* CaP4 in P2_1/c, #14: PET-MAD-S 1.6 (machine-learned potential) (remark: without LO-TO splitting) highest zone-center phonon frequency 473 cm-1
* Hg2Al in P6_3mc, #186: MACE-MPA-0 (machine-learned potential) (remark: without LO-TO splitting) highest zone-center phonon frequency 166 cm-1
* CuSbS in C2/m, at 3 GPa: PET-OMAD-S (machine-learned potential) (remark: without LO-TO splitting) highest zone-center phonon frequency 278 cm-1
* AcCuOTe in P4/nmm, #129: r2SCAN+D3(BJ)-ATM (remark: without LO-TO splitting) highest zone-center phonon frequency 406 cm-1